{"formula": "MoVS3Se", "sg": "Pm", "case": "sheet, 2 layers", "xc": "r2SCAN+D3(BJ)", "N(E) within ~0.2 eV of E_F [states/eV per atom]": 0.528}
{"formula": "Al₄Fe₅Si", "sg": "P4/mmm", "case": "(101)-oriented surface, thickness t = 5.5 Å", "xc": "LDA+SOC", "N(E) within ~0.2 eV of E_F [states/eV per atom]": 0.810, "max. atomic spin moment m_s [μ_B]": 2.549, "magnitude of the largest atomic orbital magnetic moment [μ_B]": 0.077}
{"formula": "Sc2Ni6B", "sg": "Fm-3m", "xc": "GGA-PBEsol", "N(E) within ~0.2 eV of E_F [states/eV per atom]": 0.703}
{"formula": "Zn₂AuMg₃", "sg": "P4/mmm", "case": "(110)-oriented surface, thickness t = 9.3 Å", "xc": "GGA-PBEsol", "remark": "doubtful", "N(E) within ~0.2 eV of E_F [states/eV per atom]": 0.360}
{"formula": "RhZnSb", "sg": "F-43m", "case": "(110) surface, 4.3 Å film", "xc": "r²SCAN", "remark": "doubtful", "N(E) within ~0.2 eV of E_F [states/eV per atom]": 0.694}
{"formula": "PdRhFe", "sg": "P4/nmm", "case": "(110)-oriented surface, thickness t = 3.8 Å", "xc": "r²SCAN", "remark": "doubtful", "N(E) within ~0.2 eV of E_F [states/eV per atom]": 0.971}
{"formula": "AlZn₄Sc₅", "sg": "P4/mmm", "case": "(110)-oriented surface, thickness t = 9.3 Å", "xc": "r²SCAN", "N(E) within ~0.2 eV of E_F [states/eV per atom]": 1.082}
{"formula": "InNiCoSb", "sg": "P2₁", "case": "(100)-oriented surface, thickness t = 4.9 Å", "xc": "HSE", "N(E) within ~0.2 eV of E_F [states/eV per atom]": 0.337, "spin polarization around the Fermi energy [%]": 1.55, "max. atomic spin moment m_s [μ_B]": 1.940}
{"formula": "Zr₂N", "sg": "I4₁/amd", "case": "(001)-oriented surface, thickness t = 7.1 Å", "xc": "r²SCAN", "N(E) within ~0.2 eV of E_F [states/eV per atom]": 0.464}
{"formula": "In₂Pt₅", "sg": "Cccm", "case": "(010)-oriented surface, thickness t = 12.2 Å", "xc": "HSE", "N(E) within ~0.2 eV of E_F [states/eV per atom]": 0.357}
{"formula": "Ir₃Si", "case": "film with its surfaces parallel to the (101) planes, ca. 11 Å thick", "xc": "optB88-vdW", "N(E) within ~0.2 eV of E_F [states/eV per atom]": 0.776}
{"formula": "Ga₄Ni₂CoCa", "sg": "R3̄m", "case": "(112̄0)-oriented surface, thickness t = 4.0 Å", "xc": "GGA-PBEsol", "N(E) within ~0.2 eV of E_F [states/eV per atom]": 0.865}
{"formula": "SrY4In5", "sg": "P4/mmm", "xc": "mBEEF", "N(E) within ~0.2 eV of E_F [states/eV per atom]": 0.550}
{"formula": "Co₂HfP₂", "sg": "P3̄m1", "case": "(101̄1)-oriented surface, thickness t = 13.9 Å", "xc": "rMS-RPBEl", "N(E) within ~0.2 eV of E_F [states/eV per atom]": 0.844}
{"formula": "AgAu", "sg": "P3̄m1", "xc": "LDA (VWN)", "N(E) within ~0.2 eV of E_F [states/eV per atom]": 0.291, "Fermi-surface average of v_F [10⁵ m/s]": 12.52}
{"formula": "HfTaS2Se2", "sg": "C2/m", "case": "sheet, 2 layers", "xc": "HISS", "N(E) within ~0.2 eV of E_F [states/eV per atom]": 0.329}
{"formula": "Sc₅GeS₄", "case": "film with its surfaces parallel to the (110) planes, thickness ≈ 12 Å, indexed as {210} in the underlying cubic cell, Lu substituted for the outermost Sc", "xc": "HSE", "N(E) within ~0.2 eV of E_F [states/eV per atom]": 0.379}
{"formula": "Pd₂ErSi₂", "sg": "I4/mmm", "measured": "ordered moment = 8.8 μB (for Er)", "xc": "HSE", "N(E) within ~0.2 eV of E_F [states/eV per atom]": 0.384, "spin polarization around the Fermi energy [%]": -4.52, "max. atomic spin moment m_s [μ_B]": 3.022}
{"formula": "Rh₂Cr", "sg": "Cmcm", "case": "(010)-oriented surface, thickness t = 20.5 Å", "xc": "HSE", "N(E) within ~0.2 eV of E_F [states/eV per atom]": 0.790}
{"formula": "ReMoSe₄", "sg": "Pmmn", "case": "2D sheet, 2 monolayers", "xc": "r2SCAN+D3(BJ)", "N(E) within ~0.2 eV of E_F [states/eV per atom]": 0.462}
{"formula": "Hf₂Te₃", "sg": "R3̄", "case": "(112̄0)-oriented surface, thickness t = 10.3 Å", "xc": "r2SCAN+SOC", "N(E) within ~0.2 eV of E_F [states/eV per atom]": 0.423}
{"formula": "Hf2Ta2CN3", "sg": "P-3m1", "xc": "GGA-PBEsol", "N(E) within ~0.2 eV of E_F [states/eV per atom]": 0.317, "polycrystalline shear modulus in the Voigt-Reuss-Hill approximation [GPa]": 170.2, "aggregate Young's modulus Y (VRH) [GPa]": 432.4, "elastic stiffness coefficient c11 [GPa]": 584.1, "elastic stiffness coefficient c12 [GPa]": 179.1, "elastic stiffness coefficient c13 [GPa]": 171.5}
{"formula": "Ga₂CuPd₃", "sg": "P4/mmm", "case": "(101)-oriented surface, thickness t = 11.7 Å", "xc": "GGA-PBEsol", "N(E) within ~0.2 eV of E_F [states/eV per atom]": 0.365}
{"formula": "AuPd₄Nb₅", "sg": "P4/mmm", "case": "(110)-oriented surface, thickness t = 5.9 Å", "xc": "LDA", "N(E) within ~0.2 eV of E_F [states/eV per atom]": 0.812}
{"formula": "Al₅Ag", "sg": "P3̄m1", "case": "(101̄0)-oriented surface, thickness t = 9.9 Å", "xc": "GGA-PBEsol", "N(E) within ~0.2 eV of E_F [states/eV per atom]": 0.384}
{"formula": "CuRhCa₃", "sg": "Pmmn", "xc": "HSE", "remark": "doubtful", "N(E) within ~0.2 eV of E_F [states/eV per atom]": 0.461}
{"formula": "CoNdSi₃", "sg": "I4mm", "case": "(100)-oriented surface, thickness t = 8.1 Å", "xc": "GGA-PBEsol", "N(E) within ~0.2 eV of E_F [states/eV per atom]": 1.304, "spin polarization around the Fermi energy [%]": 59.53, "max. atomic spin moment m_s [μ_B]": 3.220}
{"formula": "Y2CoAl", "sg": "P4/mmm", "case": "(110) surface, 9.6 Å film", "xc": "GGA-PBEsol", "N(E) within ~0.2 eV of E_F [states/eV per atom]": 0.912, "spin polarization around the Fermi energy [%]": -0.04, "max. atomic spin moment m_s [μ_B]": 0.500}
{"formula": "Hf2VS4Te2", "sg": "C2/m", "case": "sheet, 1 layer", "xc": "rVV10", "remark": "doubtful", "N(E) within ~0.2 eV of E_F [states/eV per atom]": 0.517}
{"formula": "NbScP", "sg": "Pnma", "case": "(110)-oriented surface, thickness t = 9.4 Å", "xc": "r²SCAN", "N(E) within ~0.2 eV of E_F [states/eV per atom]": 0.610}
{"formula": "Hf₂Sb", "sg": "I4/mmm", "xc": "r2SCAN+rVV10", "N(E) within ~0.2 eV of E_F [states/eV per atom]": 0.790, "Fermi-surface average of v_F [10⁵ m/s]": 3.150}
{"formula": "Sr₇Ba₂", "sg": "P3̄m1", "case": "(101̄0)-oriented surface, thickness t = 11.6 Å", "xc": "GGA-PBEsol", "N(E) within ~0.2 eV of E_F [states/eV per atom]": 1.632}